First-principles data

Formula  Space group  System  Functional  Cell volume per atom [A^3/atom]
HfTa3CN3  Pm-3m  -  DFT (PBEsol)  10.8
MgAcGeBr  R-3m  -  vdW-DF2  33.1
ZrTi  P-3m1  4/4 SL  DFT (PBEsol)  19.6
LaRhNiZn  R3m  -  PET-OMat-S (machine-learned potential)  19.5
SbAsS2F2  Pmn21  -  r2SCAN+D3(BJ)  17.6
HfTaIr4Zn2  P4/mmm  -  MS-B86bl  15.0
V6WSn  Pm-3  -  GAM  14.7
Mg2YAs2  P-3m1  -  PET-OMat-S (machine-learned potential)  22.6